Calculated properties

amorphous 10:1:1 indium-gallium-zinc oxide, O atom (bonded to 3 In; 3.83 Å from the defect) at interstitial H (charge -1; as a hydroxyl; nearest metals Ga at 2.7 Å, Zn at 2.7 Å, In at 2.8 Å, In at 3.0 Å and In at 3.2 Å) by LAK on r²SCAN geometries (remark: such values missed their lab check; a learned potential made the glass; it may ionize in a larger cell; metals trap two of the electrons, and in HSE06 such forms are almost never as stable as charge +1; includes a lasting rearrangement of the glass; the sign means little, as η is near 1) => ¹⁷O NMR quadrupolar coupling parameter C_Q -4.41 MHz
amorphous In-Ga oxide (In:Ga = 1:2), O atom (bonded to 3 Ga; 3.74 Å from the defect) at interstitial H (charge +1; as a hydroxyl; nearest metals Ga at 2.4 Å, In at 2.8 Å, Ga at 2.8 Å, In at 3.0 Å and Ga at 3.1 Å) by HSE06 on r²SCAN geometries (remark: such values missed their lab check; a learned potential made the glass) => ¹⁷O NMR quadrupolar coupling parameter C_Q 6.15 MHz
amorphous 1:2:1 indium-gallium-zinc oxide, O atom (bonded to 1 In, 1 Ga and 1 Zn; 3.03 Å from the defect) at an O vacancy holding one H (charge +1; as H on metal; the missing O was bonded to 1 In and 2 Ga; nearest metals Ga at 1.6 Å, Ga at 2.8 Å, In at 2.8 Å, In at 2.9 Å and Zn at 3.2 Å) by LAK on r²SCAN geometries (remark: such values missed their lab check; a learned potential made the glass) => ¹⁷O NMR quadrupolar coupling parameter C_Q 4.81 MHz
amorphous Ga-Zn mixed oxide with a molar Ga-to-Zn ratio of 1:2, O atom (bonded to 1 Ga and 2 Zn; 3.24 Å from the defect) at an O vacancy holding one H (charge +1; as H on metal; the missing O was bonded to 1 Ga and 3 Zn; nearest metals Ga at 1.8 Å, Zn at 2.0 Å, Zn at 2.3 Å, Zn at 3.1 Å and Ga at 3.4 Å) by r²SCAN (remark: such values missed their lab check; a learned potential made the glass; includes a lasting rearrangement of the glass) => ¹⁷O NMR quadrupolar coupling parameter C_Q 6.66 MHz, quadrupolar asymmetry parameter η_Q 0.08